Simulation summary

crystal	symmetry	system	theory	result
BiSbSTe2	Cm	+1% uniaxial strain along [010]	RS-DDH	calculated direct gap Eg,dir 0.572 eV
trigonal CuLuSe₂	P3m1	-	HSE06	calculated direct gap Eg,dir 1.614 eV
Cd3HgS2Se2	R3m	+3% biaxial strain in the (10-10) plane	r²SCANh	calculated direct gap Eg,dir 0.938 eV; ΔE vs. the undeformed cell 11.36 meV atom⁻¹; mean in-plane stress σ∥ (positive = tensile) 2.244 GPa
rhombohedral SrSn₂N₂	R-3m	in the CaSn₂N₂ lattice	HSE06+D3(BJ)	calculated direct gap Eg,dir 1.742 eV
orthorhombic Y₄S₃O₄	Amm2	-	RS-DDH	calculated direct gap Eg,dir 3.352 eV
rhombohedral BaB₂PbO₆	R-3	biaxially strained by +3% in the (10-10) plane, cell otherwise fixed	DD-r²SCANH	calculated direct gap Eg,dir 4.928 eV
trigonal TiSi₄C₅	P3m1	-	r²SCAN+SOC	calculated direct gap Eg,dir 1.778 eV
rhombohedral PtS₂	R-3m	-3.6% biaxial strain parallel to (0001)	HSE06+D3(BJ)	calculated direct gap Eg,dir 1.971 eV